DFT results

- dissociative electron attachment to gas-phase Co(SiH₃)(CO)₂ producing Co(SiH₃)(CO)⁻ and CO: CCSD(T)//ωB97X-D3(BJ) (remark: not checked against measurements; a ground state's spin is unsure) thermodynamic energy threshold E_thr at 0 K -0.79 eV
- the gas-phase dissociative ionization e⁻ + c-C4HF7 → c-C4F7⁺ + H + 2 e⁻, parent molecule: heptafluorocyclobutane: B2GP-PLYP-D3(BJ)//ωB97X-D3(BJ) (remark: this method's mean absolute error is over its lab check's limit) thermodynamic energy threshold E_thr at 0 K 14.32 eV